First-principles data

r2SCAN+U+rVV10 gives Fe₂OsBr₈ (iron osmium bromide) [#12] an E_VBM − E_VBM(opposite spin) of 0.36 eV and a CBM offset between the two spin channels of 1.48 eV.